Relaxed structures from a DFT study of gaseous TiEt4; name: tetraethyltitanium

They can include metastable forms and fragments. An ion may have rearranged or come apart. Learned potentials proposed many of the starting structures.

The neutral form of TiEt4 (8 C, 20 H and 1 Ti atoms, singlet), relaxed in ωB97X-D3(BJ):
29
pbc="F F F"
Ti 0.203 -0.279 -0.051
C -2.484 0.34 0.994
C -1.58 0.762 -0.171
H -2.792 -0.716 0.904
H -1.973 0.444 1.968
H -3.408 0.94 1.057
H -1.334 1.84 -0.119
H -2.064 0.585 -1.149
C 1.029 1.803 2.014
C 1.255 0.341 1.616
H 1.651 2.11 2.873
H 1.269 2.49 1.185
H -0.021 1.989 2.293
H 0.993 -0.35 2.441
H 2.321 0.152 1.375
C 1.947 1.484 -1.719
C 1.32 0.085 -1.749
H 2.698 1.573 -0.917
H 2.453 1.744 -2.665
H 1.189 2.266 -1.54
H 0.612 -0.018 -2.595
H 2.084 -0.705 -1.872
C -1.125 -2.724 -1.095
C -0.215 -2.299 0.064
H -1.33 -3.809 -1.099
H -2.101 -2.213 -1.051
H -0.676 -2.481 -2.074
H 0.752 -2.838 0.035
H -0.675 -2.517 1.046

The cation of TiEt4 (8 C, 20 H and 1 Ti atoms, charge +1, doublet), relaxed in ωB97X-D3(BJ):
29
pbc="F F F"
Ti -0.225 -0.348 -0.354
C -1.992 1.158 0.418
C -2.111 0.247 -0.782
H -2.703 0.924 1.222
H -0.985 1.058 0.948
H -2.036 2.231 0.185
H -2.187 0.762 -1.752
H -2.882 -0.53 -0.689
C 1.393 1.485 2.354
C 1.234 0.123 1.786
H 2.081 1.424 3.222
H 1.844 2.199 1.648
H 0.447 1.894 2.745
H 0.627 -0.614 2.327
H 2.027 -0.289 1.144
C 1.258 1.428 -1.295
C 1.087 0.029 -1.846
H 2.282 1.668 -0.975
H 0.897 2.21 -1.979
H 0.648 1.608 -0.356
H 0.645 -0.014 -2.852
H 1.984 -0.608 -1.795
C -0.639 -2.629 -1.048
C -0.202 -2.248 0.351
H 0.105 -3.226 -1.593
H -1.621 -3.119 -1.093
H -0.789 -1.729 -1.728
H 0.77 -2.661 0.655
H -0.957 -2.434 1.131

The anion of TiEt4 (8 C, 20 H and 1 Ti atoms, charge -1, doublet), relaxed in ωB97X-D3(BJ):
29
pbc="F F F"
Ti 0 0.001 -0.001
C 0.431 2.613 1.682
C -0.637 1.55 1.389
H 1.373 2.15 2.031
H 0.144 3.363 2.45
H 0.688 3.18 0.768
H -1.574 2.039 1.048
H -0.903 1.011 2.325
C -0.522 2.032 -2.333
C 0.585 1.132 -1.764
H -0.258 2.556 -3.277
H -1.441 1.453 -2.54
H -0.809 2.815 -1.606
H 0.881 0.371 -2.519
H 1.5 1.734 -1.571
C -1.974 -2.295 0.811
C -1.567 -1.453 -0.407
H -2.257 -1.653 1.665
H -1.131 -2.919 1.16
H -2.829 -2.983 0.637
H -2.435 -0.856 -0.763
H -1.294 -2.119 -1.254
C 2.065 -2.354 -0.16
C 1.618 -1.225 0.781
H 2.943 -2.936 0.194
H 2.33 -1.961 -1.159
H 1.248 -3.082 -0.322
H 1.365 -1.643 1.779
H 2.462 -0.521 0.956

The neutral form of TiEt3 (6 C, 15 H and 1 Ti atoms, doublet), relaxed in ωB97X-D3(BJ):
22
pbc="F F F"
Ti 0.085 -0.359 -0.043
C -2.352 -1.215 1.479
C -1.069 -1.832 0.903
H -3.043 -1.964 1.906
H -2.127 -0.492 2.282
H -2.927 -0.667 0.71
H -1.306 -2.619 0.159
H -0.472 -2.323 1.695
C -0.878 1.893 -0.486
C -0.036 1.564 0.744
H -1.028 1.002 -1.189
H -1.914 2.189 -0.263
H -0.434 2.645 -1.154
H 0.9 2.14 0.793
H -0.589 1.678 1.688
C 2.611 0.328 -1.502
C 1.918 -0.904 -0.904
H 1.956 0.865 -2.213
H 2.892 1.053 -0.721
H 3.534 0.082 -2.058
H 2.558 -1.394 -0.145
H 1.721 -1.668 -1.683

The cation of TiEt3 (6 C, 15 H and 1 Ti atoms, charge +1, singlet), relaxed in ωB97X-D3(BJ):
22
pbc="F F F"
Ti -0.392 0.07 0.03
C 0.852 1.779 -1.157
C -0.637 1.82 -0.923
H 1.412 2.588 -0.666
H 1.349 0.841 -0.711
H 1.145 1.712 -2.213
H -1.258 1.738 -1.827
H -0.989 2.628 -0.264
C 0.767 -0.123 2.151
C -0.71 0.146 2.01
H 1.334 0.69 2.627
H 1.01 -1.078 2.636
H 1.303 -0.226 1.138
H -1.044 1.135 2.358
H -1.371 -0.654 2.375
C 0.185 -1.978 -1.133
C -1.227 -1.506 -0.891
H 0.977 -1.262 -0.704
H 0.472 -2.027 -2.193
H 0.44 -2.924 -0.636
H -1.824 -2.136 -0.215
H -1.793 -1.233 -1.793

The anion of TiEt3 (6 C, 15 H and 1 Ti atoms, charge -1, triplet), relaxed in ωB97X-D3(BJ):
22
pbc="F F F"
Ti 0.128 0.157 -0.654
C 1.418 0.039 2.283
C 1.796 -0.036 0.794
H 0.917 0.995 2.524
H 0.702 -0.757 2.561
H 2.274 -0.05 2.988
H 2.308 -1.003 0.592
H 2.557 0.745 0.572
C 0.174 -2.798 -1.929
C -0.652 -1.502 -1.918
H -0.269 -3.63 -2.519
H 0.328 -3.187 -0.905
H 1.186 -2.627 -2.341
H -0.801 -1.142 -2.959
H -1.677 -1.718 -1.54
C -1.737 2.296 0.892
C -0.942 2.092 -0.409
H -2.513 1.517 1.017
H -2.261 3.274 0.974
H -1.084 2.219 1.781
H -0.219 2.93 -0.53
H -1.633 2.188 -1.277
